First-principles data

When the (100) surface plane of Ti₃SbH in Pm3̄m is calculated with r²SCAN, the surface energy is 1.43 J/m².

When the (100) surface plane of orthorhombic Ni₂Ge (no spin) is calculated with r²SCAN, the surface energy is 1.37 J/m².

When Pb₇HgTi₁₂O₃₂ in Cm is calculated with HSE06+D3, the computed band gap is 2.71 eV.

When the (211) surface plane of cubic perovskite BaTiO₃ is calculated with r²SCAN, the adsorption energy of whole H2 in r2SCAN is -0.08 eV.

We ran a search for surface states (r²SCAN) on Zn2GeSiP4 in I-4 (remark: may differ on a face or cut of like energy) and found that its computed reach of empty surface states into the gap is 0.55 eV, its computed reach of filled surface states into the gap is 0.00 eV and its computed part of the gap that surface states fill is 0.55 eV.

When the (112) surface plane of Zr₄PtGa in I422 is calculated with r²SCAN, the surface energy is 1.78 J/m².

When Ru₃Sn in P4/mmm is calculated with r²SCAN (remark: the magnetic order is undecided), the net magnetic moment is 0.00 μB per atom.

When MnCo4 in I4/m is calculated with r²SCAN, the formation energy is 0.02 eV per atom.